Computed values

[r²SCAN+rVV10] LaTaN2O [Pmc21, #26]: ΔH_f = -2.31 eV/atom
[HSE06] Ga3BN2P2 [P3m1, #156]: ΔH_f = -0.28 eV/atom